DFT results

a single Pb adatom on Pt(111); r2SCAN+rVV10 (remark: the program warned about an electronic state); shortest distance to an Pt atom at the transition state of the lowest-barrier hop 2.67 Å; height h at the TS of the most favorable hop, above the top atom of the clean surface 2.25 Å; Bader charge at the saddle point of the lowest-barrier hop 0.78 e; magnitude of the adatom's Hirshfeld spin moment at the transition state of the lowest-barrier hop 0.00 μB